Computed values

Crystal & Space group & Case & Theory & Remark & Result \\
\hline
PdAu2Zn2 & R-3m & neutral Au-on-Zn antisite, 35-atom cell & OFR2 & - & density of states within about 0.4 eV of the Fermi level 0.245 states/eV per atom \\
Heusler Co2MnGa & - & Mn-site Cu (Cu_Mn), 1 in 8 & PBEsol & - & density of states within about 0.4 eV of the Fermi level 0.745 states/eV per atom; spin polarisation near the Fermi level 33.65 %; net spin moment of the cell 31.21 μB; largest spin moment on one atom 2.715 μB \\
orthorhombic Fe2Ni3Al3 & Amm2, orthorhombic & - & MS-PBEl & - & density of states within about 0.4 eV of the Fermi level 0.555 states/eV per atom; spin polarisation near the Fermi level -21.78 %; largest spin moment on one atom 2.637 μB \\
tetragonal Ni5GeS2 & I4/mmm, tetragonal & - & r2SCAN+rVV10 & - & density of states within about 0.4 eV of the Fermi level 0.574 states/eV per atom \\
monoclinic La3Pt3InGaSn & Pm, monoclinic & - & PBEsol & - & density of states within about 0.4 eV of the Fermi level 0.560 states/eV per atom; shear modulus (Hill average) 40.97 GPa; Young's modulus (Hill average) 108.4 GPa; highest zone-centre vibration of the computed cell 171.0 cm⁻¹; energy of mixing from La3Pt3InSn2 and La3Pt3InGa2 in the Amm2 structure 1.381 meV/atom; Poisson's ratio (Hill average) 0.323 \\
trigonal NbSnS3Se & P3m1, trigonal & - & HSE06+D3(BJ) & - & density of states within about 0.4 eV of the Fermi level 0.269 states/eV per atom \\
hexagonal La5CuBi3 & P63/mcm, hexagonal & La-site Gd (Gd_La) (8-fold site), 1 in 20 & HSE06 & doubtful: the cells may be in different spin or electronic states, so their differences needn't come from the stated change & density of states within about 0.4 eV of the Fermi level 0.701 states/eV per atom; net spin moment of the cell 10.63 μB \\
L12 TiPd3 & - & Ti-site Ta (Ta_Ti), 1 in 8 & WC & doubtful & density of states within about 0.4 eV of the Fermi level 1.105 states/eV per atom \\
cubic LuPo & Fm-3m, cubic & Lu-site Zr (Zr_Lu), 1 in 16 & r2SCAN+D3(BJ) & - & density of states within about 0.4 eV of the Fermi level 0.669 states/eV per atom \\
tetragonal LaYPd2 & P4/mmm, tetragonal & neutral Pd antisite on the Y site (Pd_Y), 32-atom cell & r2SCAN & - & density of states within about 0.4 eV of the Fermi level 0.638 states/eV per atom \\
hexagonal RhCo7 & P-6m2, hexagonal & Co-site Ru (Ru_Co) (site 2 of 3), 1 in 21 & HSE06 & - & density of states within about 0.4 eV of the Fermi level 0.324 states/eV per atom; spin polarisation near the Fermi level -26.55 %; net spin moment of the cell 42.15 μB; largest spin moment on one atom 2.128 μB \\
triclinic MgZr5In6 & P-1, triclinic & neutral missing Zr atom (v_Zr) (next to 8 In, 1 Mg and 3 Zr), 24-atom cell & r2SCAN+SOC & - & density of states within about 0.4 eV of the Fermi level 0.530 states/eV per atom \\